Simulation summary

r2SCAN+rVV10 gives Si(OMe)4 adsorbed on bare Cu(111) (molecular adsorbate, areal density 1.14 nm⁻²) (remark: this method missed its lab check) an adsorption energy (negative if bound) of -1.05 eV. rev-vdW-DF2 gives the reaction Al(N(CH3)2)2* → Al(N(CH3)2)* + N(CH3)2* on Al/Ni-terminated NiAl(110) (remark: this method puts whole depositions too far uphill) a reaction energy (each species adsorbed separately) of 0.81 eV.